Simulation summary

We ran r2SCAN+rVV10//rev-vdW-DF2 on an adlayer of atomic Al on W(110) (1.14 nm² cell) (remark: not checked against measurements) and found that its mean energy of formation per adsorbate from Al(s) at 0.9 per nm² is -0.64 eV, its mean energy of formation per adsorbate from Al(s) at 8.8 per nm² is -1.04 eV, its mean energy of formation per adsorbate from Al(s) at 10.5 per nm² is -1.06 eV, its mean energy of formation per adsorbate from Al(s) at 12.3 per nm² is -1.00 eV and its mean energy of formation per adsorbate from Al(s) at 14.1 per nm² is -0.95 eV.

When CH3O adsorbed on Mo(110) (1.12 nm² cell) is calculated with optB88-vdW//rev-vdW-DF2 (remark: the surface itself rearranges; at best metastable in rev-vdW-DF2; a forced packing, past saturation), the average formation energy per adsorbate at a coverage of 13.4 nm⁻², relative to gas-phase CH4, H2O and H2 is 0.67 eV.

When the (110) facet of CoSi2, Co/Si-terminated, with adsorbed NH (1.21 nm² cell) is calculated with rev-vdW-DF2 (remark: not checked against measurements; the surface itself rearranges; the thin slab's top layer has slid), the average formation energy per adsorbate with respect to NH3 and H2 gases, 15.7 adsorbates/nm² is -0.10 eV.

When an adlayer of Cp on Si-terminated hexagonal MoSi2(10-11) (1.07 nm² cell) is calculated with r2SCAN+rVV10//rev-vdW-DF2 (remark: not checked against measurements), the average formation energy per adsorbate with respect to CH4 and H2 gases, 0.9 adsorbates/nm² is 6.03 eV, the average formation energy per adsorbate with respect to CH4 and H2 gases, 1.9 adsorbates/nm² is 6.19 eV, the average formation energy per adsorbate with respect to CH4 and H2 gases, 2.8 adsorbates/nm² is 6.26 eV, the average formation energy per adsorbate with respect to CH4 and H2 gases, 3.7 adsorbates/nm² is 6.34 eV and the average formation energy per adsorbate with respect to CH4 and H2 gases, 5.6 adsorbates/nm² is 6.96 eV.

We ran optB88-vdW//rev-vdW-DF2 on the CH3C(ads) layer on TiSi(210) (Si-term., b < c < a) (0.97 nm² cell) (remark: not checked against measurements; the surface itself rearranges) and found that its average formation energy per adsorbate with respect to CH4 and H2 gases, 10.3 adsorbates/nm² is 2.41 eV.

When an adlayer of atomic F on Al-terminated Al3Ti(110) (1.4 nm² cell) is calculated with optB88-vdW//rev-vdW-DF2 (remark: not checked against measurements; the surface itself rearranges; may be far too high, as forms that rebuild the surface were set aside), the mean formation energy per adsorbate at 15.0 per nm², against F2(g) is -4.54 eV and the mean formation energy per adsorbate at 18.6 per nm², against F2(g) is -4.50 eV.

When OH adsorbed on Al-terminated θ-CuAl2(001) (1.46 nm² cell) is calculated with RPBE//rev-vdW-DF2 (remark: not checked against measurements; the surface itself rearranges; lies above a mixture of thinner and denser layers in rev-vdW-DF2), the average formation energy per adsorbate with respect to H2O and H2 gases, 5.5 adsorbates/nm² is -1.12 eV and the average formation energy per adsorbate with respect to H2O and H2 gases, 8.2 adsorbates/nm² is -1.16 eV.

We ran r2SCAN+rVV10//rev-vdW-DF2 on P overlayer of adatoms on Si-terminated Mo3Si(110) (1.35 nm² cell) (remark: not checked against measurements) and found that its average formation energy per adsorbate with respect to PH3 and H2 gases, 0.7 adsorbates/nm² is -1.30 eV, its average formation energy per adsorbate with respect to PH3 and H2 gases, 3.0 adsorbates/nm² is -1.31 eV, its average formation energy per adsorbate with respect to PH3 and H2 gases, 5.9 adsorbates/nm² is -1.03 eV, its average formation energy per adsorbate with respect to PH3 and H2 gases, 8.9 adsorbates/nm² is -0.95 eV, its average formation energy per adsorbate with respect to PH3 and H2 gases, 10.3 adsorbates/nm² is -0.84 eV and its average formation energy per adsorbate with respect to PH3 and H2 gases, 11.8 adsorbates/nm² is -0.73 eV.

We ran optB88-vdW//rev-vdW-DF2 on the (100) facet of TiN, N/Ti-terminated, with adsorbed CN (1.07 nm² cell) (remark: not checked against measurements) and found that its average formation energy per adsorbate at a coverage of 0.9 nm⁻², relative to gas-phase CH4, NH3 and H2 is 2.10 eV, its average formation energy per adsorbate at a coverage of 1.9 nm⁻², relative to gas-phase CH4, NH3 and H2 is 2.18 eV, its average formation energy per adsorbate at a coverage of 2.8 nm⁻², relative to gas-phase CH4, NH3 and H2 is 2.26 eV, its average formation energy per adsorbate at a coverage of 3.7 nm⁻², relative to gas-phase CH4, NH3 and H2 is 2.33 eV, its average formation energy per adsorbate at a coverage of 4.7 nm⁻², relative to gas-phase CH4, NH3 and H2 is 2.40 eV and its average formation energy per adsorbate at a coverage of 5.6 nm⁻², relative to gas-phase CH4, NH3 and H2 is 2.46 eV.

We ran r2SCAN+rVV10//rev-vdW-DF2 on an adlayer of EtCp on Ni/Si-terminated NiSi(111) (1.16 nm² cell) (remark: not checked against measurements; a forced packing, past saturation) and found that its average formation energy per adsorbate with respect to CH4 and H2 gases, 5.2 adsorbates/nm² is 7.68 eV.

We ran rev-vdW-DF2 on the (100) facet of HfN, Hf/N-terminated, with adsorbed CH3O (1.03 nm² cell) (remark: not checked against measurements; the program warned about an electronic state) and found that its average formation energy per adsorbate at a coverage of 1.0 nm⁻², relative to gas-phase CH4, H2O and H2 is -0.74 eV, its average formation energy per adsorbate at a coverage of 7.8 nm⁻², relative to gas-phase CH4, H2O and H2 is -0.86 eV, its average formation energy per adsorbate at a coverage of 8.8 nm⁻², relative to gas-phase CH4, H2O and H2 is -0.82 eV and its average formation energy per adsorbate at a coverage of 9.7 nm⁻², relative to gas-phase CH4, H2O and H2 is -0.70 eV.

When a NH2 overlayer on the Al-terminated (110) face of γ-TiAl (1.37 nm² cell) is calculated with optB88-vdW//rev-vdW-DF2 (remark: not checked against measurements; the surface itself rearranges), the average formation energy per adsorbate with respect to NH3 and H2 gases, 5.8 adsorbates/nm² is -0.90 eV and the average formation energy per adsorbate with respect to NH3 and H2 gases, 8.8 adsorbates/nm² is -0.83 eV.

When F/Rh(211) adlayer system with atomic F (1.07 nm² cell) is calculated with rev-vdW-DF2 (remark: the surface itself rearranges), the mean formation energy per adsorbate at 15.0 per nm², against F2(g) is -2.37 eV.

When NH/PtSi(011), Si-terminated (axes b < a < c) (1.58 nm² cell) is calculated with r2SCAN+rVV10//rev-vdW-DF2 (remark: not checked against measurements; the surface itself rearranges; lies above a mixture of thinner and denser layers in rev-vdW-DF2), the average formation energy per adsorbate with respect to NH3 and H2 gases, 5.1 adsorbates/nm² is 0.26 eV and the average formation energy per adsorbate with respect to NH3 and H2 gases, 10.8 adsorbates/nm² is 0.49 eV.

We ran RPBE//rev-vdW-DF2 on an adlayer of CH3C on N-terminated ε-TaN(10-11) (1.12 nm² cell) (remark: not checked against measurements; the surface itself rearranges; at best metastable in rev-vdW-DF2; a forced packing, past saturation) and found that its average formation energy per adsorbate with respect to CH4 and H2 gases, 12.5 adsorbates/nm² is 3.84 eV.

We ran optB88-vdW//rev-vdW-DF2 on an adlayer of CN on Si-terminated MnP-type RhSi(011) (axes b < a < c) (1.58 nm² cell) (remark: not checked against measurements; the surface itself rearranges; lies above a mixture of thinner and denser layers in rev-vdW-DF2) and found that its average formation energy per adsorbate at a coverage of 8.8 nm⁻², relative to gas-phase CH4, NH3 and H2 is 2.65 eV.

When an adsorbed layer of CN on Si-terminated NiSi2(111) (1.15 nm² cell) is calculated with r2SCAN+rVV10//rev-vdW-DF2 (remark: not checked against measurements; the surface itself rearranges; at best metastable in rev-vdW-DF2; lies above a mixture of thinner and denser layers in rev-vdW-DF2), the average formation energy per adsorbate at a coverage of 9.5 nm⁻², relative to gas-phase CH4, NH3 and H2 is 3.25 eV.

We ran r2SCAN+rVV10//rev-vdW-DF2 on layer of Ti adatoms on the Si-terminated (111) surface of C54-phase TiSi2 (1.36 nm² cell) (remark: not checked against measurements; lies above a mixture of thinner and denser layers in rev-vdW-DF2; the program warned about an electronic state; may be far too high, as forms that rebuild the surface were set aside) and found that its mean energy of formation per adsorbate from Ti(s) at 13.2 per nm² is 0.03 eV.

We ran optB88-vdW//rev-vdW-DF2 on the Si-terminated ZrSi2(021) surface with an adsorbed layer of atomic iodine (lattice constants c < a < b) (0.92 nm² cell) (remark: not checked against measurements; the surface itself rearranges; at best metastable in rev-vdW-DF2) and found that its mean formation energy per adsorbate at 7.6 per nm², against I2(g) is -1.27 eV.

When layer of H adatoms on the (0001) surface of Ti5Si3 with mixed Si-Ti termination (1.44 nm² cell) is calculated with rev-vdW-DF2 (remark: not checked against measurements; the program warned about an electronic state), the mean formation energy per adsorbate at 0.7 per nm², against H2(g) is -1.35 eV and the mean formation energy per adsorbate at 20.8 per nm², against H2(g) is -0.30 eV.

When the (100) facet of CoSi, Co/Si-terminated, with adsorbed CH3C (1.17 nm² cell) is calculated with rev-vdW-DF2 (remark: not checked against measurements; the surface itself rearranges; lies above a mixture of thinner and denser layers in rev-vdW-DF2), the average formation energy per adsorbate with respect to CH4 and H2 gases, 9.4 adsorbates/nm² is 2.53 eV.

When an adlayer of CH on Si-terminated Mo5Si3(110) (1.01 nm² cell) is calculated with optB88-vdW//rev-vdW-DF2 (remark: not checked against measurements), the average formation energy per adsorbate with respect to CH4 and H2 gases, 1.0 adsorbates/nm² is 0.96 eV, the average formation energy per adsorbate with respect to CH4 and H2 gases, 4.0 adsorbates/nm² is 0.99 eV, the average formation energy per adsorbate with respect to CH4 and H2 gases, 6.0 adsorbates/nm² is 1.03 eV and the average formation energy per adsorbate with respect to CH4 and H2 gases, 8.0 adsorbates/nm² is 1.20 eV.

When C5H4Et adsorbed on Ir(211) (1.09 nm² cell) is calculated with optB88-vdW//rev-vdW-DF2 (remark: not checked against measurements), the average formation energy per adsorbate with respect to CH4 and H2 gases, 0.9 adsorbates/nm² is 4.16 eV, the average formation energy per adsorbate with respect to CH4 and H2 gases, 1.8 adsorbates/nm² is 4.29 eV and the average formation energy per adsorbate with respect to CH4 and H2 gases, 2.7 adsorbates/nm² is 4.54 eV.

When an adlayer of CH on Si-terminated TaSi2(10-12) (1.53 nm² cell) is calculated with RPBE//rev-vdW-DF2 (remark: not checked against measurements; the surface itself rearranges), the average formation energy per adsorbate with respect to CH4 and H2 gases, 7.9 adsorbates/nm² is 1.57 eV, the average formation energy per adsorbate with respect to CH4 and H2 gases, 9.8 adsorbates/nm² is 1.72 eV and the average formation energy per adsorbate with respect to CH4 and H2 gases, 10.5 adsorbates/nm² is 1.77 eV.